Calculated properties

Within HSE06+D3, ordered In<sub>0.5</sub>Ga<sub>0.5</sub>Se<sub>0.5</sub>S<sub>0.5</sub> [P6<sub>3</sub>mc] is found to have a calculated minimum direct band gap of 1.73 eV, a calculated band gap with SOC of 1.72 eV, a theoretical density of 5.01 g/cm³ and an energy above the lowest-energy combination of other phases of 43 meV atom⁻¹. AlAuO<sub>2</sub> [P4<sub>2</sub>/mmc] was studied in DFT-HSE06, where its calculated minimum direct band gap equals 3.02 eV and its calculated band gap with SOC equals 1.99 eV. Within r2SCAN+rVV10, GaLiSb<sub>4</sub> [F222] is found to have a calculated minimum direct band gap of 0.81 eV. BaTiOF₄ [Cc] was studied in r2SCANh, where its calculated minimum direct band gap equals 5.71 eV, its calculated band gap with SOC equals 5.70 eV, its theoretical density equals 4.45 g/cm³ and its energy above the lowest-energy combination of other phases equals 56 meV atom⁻¹. Al<sub>4</sub>O<sub>11</sub>As<sub>2</sub> [P-1] was studied in DFT-HSE06, where its calculated minimum direct band gap equals 4.76 eV. Within DFT-HSE06, Mg<sub>2</sub>CaCs<sub>4</sub>Br<sub>4</sub>Cl<sub>6</sub> [Cmce] is found to have a calculated minimum direct band gap of 5.51 eV and a calculated band gap with SOC of 5.38 eV. V<sub>2</sub>P<sub>2</sub>O<sub>7</sub> [C2/m] was studied in r2SCAN+U, where its calculated minimum direct band gap equals 3.35 eV. Within HSEsol, La<sub>2</sub>CaSe<sub>4</sub> [I-42d] is found to have a calculated minimum direct band gap of 2.49 eV, a calculated band gap with SOC of 2.32 eV, a theoretical density of 5.90 g/cm³ and an energy above the lowest-energy combination of other phases of 1 meV atom⁻¹. MgGeS<sub>2</sub> [P-3m1] was studied in HSE06+D3, where its calculated minimum direct band gap equals 0.83 eV, its theoretical density equals 3.73 g/cm³ and its energy above the lowest-energy combination of other phases equals 98 meV atom⁻¹. SnAu<sub>2</sub>CdO<sub>4</sub> [P2/m] was studied in DFT-HSE06, where its calculated minimum direct band gap equals 1.19 eV. Within DFT-HSE06, Ga<sub>2</sub>Pd<sub>2</sub>O<sub>7</sub> [C2/m] is found to have a calculated minimum direct band gap of 3.23 eV. Within PBE0, SrCl<sub>2</sub>F<sub>4</sub> [Fddd] is found to have a calculated minimum direct band gap of 5.51 eV, a calculated band gap with SOC of 5.38 eV, a theoretical density of 3.12 g/cm³ and an energy above the lowest-energy combination of other phases of 97 meV atom⁻¹. Within r2SCANh, ordered KHgSbTe<sub>2.5</sub>Se<sub>0.5</sub> [Pmn2<sub>1</sub>] is found to have a calculated minimum direct band gap of 1.58 eV, a theoretical density of 5.32 g/cm³ and an energy above the lowest-energy combination of other phases of 8 meV atom⁻¹. Within DFT-HSE06, BaPbBiAsF4 [P3m1] is found to have a calculated minimum direct band gap of 1.27 eV. Within DFT-HSE06, Bi<sub>3</sub>SbSe<sub>3</sub> [P2<sub>1</sub>/m] is found to have a calculated minimum direct band gap of 0.76 eV. B<sub>3</sub>AsSe<sub>2</sub> [P3m1] was studied in DFT-HSE06, where its calculated minimum direct band gap equals 2.87 eV.